At the r2SCAN+U+rVV10 level, KMo2O2Cl7(010) (C2/c) (KCl3-terminated, with 2 Cl and O2Cl2 beneath) shows a local magnetic moment of the topmost Mo atoms of 0.40 μB.

According to r2SCAN with HSE06 band edges, substitutional C on the N site in BeAl2SiN4 (I-42m) has a zero-phonon line (ZPL) for electron capture at q = 0 of 2.42 eV, a reorganization energy for electron capture by the q = 0 defect of 0.73 eV, a mean phonon energy of the q → q − 1 electron-capture transition with q = 0 of 89 meV, a Huang–Rhys factor S (lower bound, electron capture, q = 0) of 8.2, a classical barrier for nonradiative electron capture in the 0 charge state of 0.98 eV and a PL peak position for radiative electron capture by the 0 charge state of 1.69 eV.